Formula  Space group  Case  Method  Remark  Result  expt.
hexagonal AgSr₂LiP₂  P6̄m2, hexagonal  -  DFT (r2SCAN)  -  elastic stiffness c13 26.45 GPa; elastic stiffness c33 80.41 GPa; elastic stiffness c44 36.23 GPa; isotropic Poisson ratio (VRH) 0.211; longitudinal sound velocity v_l (polycrystalline) 5.027 km/s; polycrystalline transverse sound velocity 3.043 km/s  -
cubic AsTe  Fm3̄m, cubic  shear strain of +2.4% between the [001] and [110] directions  hybrid DFT (HSE06)  doubtful: the k-mesh, or the interpolation on it, may be too coarse  strain-induced change in total energy 0.297 meV atom⁻¹; tangential stress 0.286 GPa  -
orthorhombic AlMg₂Si₂  Immm, orthorhombic  -  DFT (r2SCAN)  -  V/N 17.9 Å³/atom  -
MnFeCoNi5  Amm2  -  hybrid DFT (HSE06)  -  magnetic moment per atom 1.59 Bohr magnetons per atom  -
tetragonal ordered In₀.₈Ga₀.₂P  I4̄, tetragonal  -  HISS  -  calculated minimum direct band gap 2.115 eV; m_h* (harmonic average over directions) 0.212 m0  In0.8Ga0.2P (alloy, F-43m): band gap 1.54 eV (single crystal, 300 K, direct, absorption)
trigonal ZrPt₂S₃Te₃  P3m1, trigonal  -  rev-vdW-DF2  -  electronic DOS in a window of about ±0.2 eV centered on the Fermi energy 0.495 states/eV per atom  -
trigonal HgCdBeSe₃  P3m1, trigonal  under biaxial strain of +1% in the (0001) plane, other dimensions fixed  GLLB-SC  -  electron effective mass m* 0.09 m0  -
trigonal VMnKF₆  P312, trigonal  ε_biax = -1% in the (0001) plane  CHGNet 0.3.0 (machine-learned potential)  -  V/N 16.8 Å³/atom  -